Q: What does GFN1-xTB (tight binding) give for 4H-SiC (space group P63mc) (-0.5% uniaxial strain along [0001])?
A: The energy relative to the unstrained cell is 0.384 meV/atom and the uniaxial stress, positive in tension is -2.170 GPa.

Q: What does MACE-MPA-0 (machine-learned potential) give for a 2D sheet of Sb2OS2 (antimony oxysulfide) (+4.8% in-plane uniaxial strain perpendicular to the shortest lattice vector)?
A: The energy relative to the unstrained cell is 5.969 meV/atom and the uniaxial stress, positive in tension is 0.894 N/m.

Task: estimate the PET-OMat-S (machine-learned potential) result for orthorhombic Ge5Si9 (space group Imm2, #44) (+3.38% shear deformation between [100] and [001]).
Answer: energy relative to the unstrained cell 5.174 meV/atom and shear stress 2.260 GPa

Q: What does DFT-PBE give for InGaN2 (space group P3m1) (-0.5% uniaxial strain along [0001])?
A: The energy relative to the unstrained cell is 0.288 meV/atom and the uniaxial stress, positive in tension is -1.213 GPa.

Task: estimate the MACE-MPA-0 (machine-learned potential) result for orthorhombic ordered Hf0.5Ti0.5O2 (space group Pmn21, #31) ((010) in-plane biaxial strain of -1.2%).
Answer: energy relative to the unstrained cell 2.928 meV/atom and mean in-plane stress, positive in tension -2.046 GPa

Task: estimate the EAM (force field) result for hexagonal Mg2Cu (space group P6222, #180) (uniaxially strained by +1% along [1-100]) (remark: doubtful: it relaxed to a cell whose proportions differ from the given one's by over 8%).
Answer: energy relative to the unstrained cell 0.241 meV/atom and uniaxial stress, positive in tension 0.397 GPa

Task: estimate the PET-MAD-S 1.6 (machine-learned potential) result for a 2D sheet of GeBi2Te4 (uniaxial ε = +1% along the shortest lattice translation).
Answer: energy relative to the unstrained cell 0.508 meV/atom and uniaxial stress, positive in tension 0.693 N/m

Q: What does PET-OMat-S (machine-learned potential) give for KBiHf2O6 (space group Pmm2) (-1.5% uniaxial strain along [100])?
A: The energy relative to the unstrained cell is 2.182 meV/atom and the uniaxial stress, positive in tension is -3.280 GPa.

Task: estimate the PET-OMat-S (machine-learned potential) result for CuPt-ordered InGaSb2 (space group R3m) (+1.2% biaxial strain in the (0001) plane).
Answer: energy relative to the unstrained cell 2.492 meV/atom and mean in-plane stress, positive in tension 0.970 GPa

Q: What does PET-OMat-S (machine-learned potential) give for rhombohedral SnTiC2 (space group R-3m, #166) (biaxially strained by -3.6% in the (0001) plane, cell otherwise fixed)?
A: The energy relative to the unstrained cell is 45.24 meV/atom and the mean in-plane stress, positive in tension is -18.62 GPa.

Q: What does SevenNet-0 (machine-learned potential) give for rhombohedral Ba2OTe (space group R-3m, #166) ((11-20) in-plane biaxial strain of -0.75%)?
A: The energy relative to the unstrained cell is 0.060 meV/atom and the mean in-plane stress, positive in tension is -0.070 GPa.

Q: What does PET-OMat-S (machine-learned potential) give for monoclinic ordered Ge0.2Si0.8 (space group Cm, #8) ((100) in-plane biaxial strain of +0.5%)?
A: The energy relative to the unstrained cell is 0.575 meV/atom and the mean in-plane stress, positive in tension is 0.891 GPa.

Q: What does PET-OMat-S (machine-learned potential) give for monoclinic WTi3O8 (space group P2/m, #10) (+1.5% shear deformation between [010] and [001])?
A: The energy relative to the unstrained cell is -0.333 meV/atom and the shear stress is 0.678 GPa.

Task: estimate the PET-MAD-S 1.6+D3(BJ) (machine-learned potential) result for orthorhombic BiIr2NbS8 (space group Pmn21, #31) ((001) in-plane biaxial strain of +1%).
Answer: energy relative to the unstrained cell 1.998 meV/atom and mean in-plane stress, positive in tension 1.546 GPa

Task: estimate the DFT-PBEsol result for monoclinic Pd3IrPt2Ge3 (space group Pm, #6) (biaxially strained by +3% in the (010) plane, cell otherwise fixed) (remark: doubtful).
Answer: energy relative to the unstrained cell 33.27 meV/atom

Q: What does PET-MAD-S 1.6 (machine-learned potential) give for Pd2Ni2AuIn5 (space group Pm) (-2% biaxial strain in the (001) plane)?
A: The energy relative to the unstrained cell is 7.016 meV/atom and the mean in-plane stress, positive in tension is -3.095 GPa.

Q: What does DFT-PBE give for chalcopyrite cadmium silicon arsenide ((001) in-plane biaxial strain of +4.5%)?
A: The energy relative to the unstrained cell is 21.48 meV/atom and the mean in-plane stress, positive in tension is 2.932 GPa.

Task: estimate the DFT-PBEsol result for trigonal ordered Ga0.5Al0.5N (space group P3m1, #156) ((0001) in-plane biaxial strain of -2%).
Answer: energy relative to the unstrained cell 13.06 meV/atom and mean in-plane stress, positive in tension -9.560 GPa

Task: estimate the PET-OMat-S (machine-learned potential) result for a 2D sheet of ZrSnTe4 (isotropic in-plane strain of +1.6%).
Answer: energy relative to the unstrained cell 3.404 meV/atom and mean in-plane stress, positive in tension 0.675 N/m

Task: estimate the SevenNet-0 (machine-learned potential) result for trigonal ordered Sn0.875Si0.125 (space group P3m1, #156) ((0001) in-plane biaxial strain of -0.75%).
Answer: energy relative to the unstrained cell 0.734 meV/atom and mean in-plane stress, positive in tension -0.461 GPa

Task: estimate the PET-OMat-S (machine-learned potential) result for a 2D sheet of NbSSe (isotropic in-plane strain of +1%).
Answer: energy relative to the unstrained cell 2.498 meV/atom and mean in-plane stress, positive in tension 1.123 N/m

Q: What does PET-OMAD-S (machine-learned potential) give for Fe2GeS2Se (space group Pc) (-2.4% uniaxial strain along [001], other dimensions held)?
A: The energy relative to the unstrained cell is 7.428 meV/atom and the uniaxial stress, positive in tension is -7.227 GPa.

Task: estimate the DFT-PBE result for rhombohedral ordered InAl0.5Ga0.5O3 (space group R3, #146) ((0001) in-plane biaxial strain of +1.2%).
Answer: energy relative to the unstrained cell 3.534 meV/atom and mean in-plane stress, positive in tension 4.395 GPa

Task: estimate the DFT-PBEsol result for In2GaAlAs4 (space group Pmm2) (+1.2% biaxial strain in the (010) plane).
Answer: energy relative to the unstrained cell 2.757 meV/atom and mean in-plane stress, positive in tension 1.417 GPa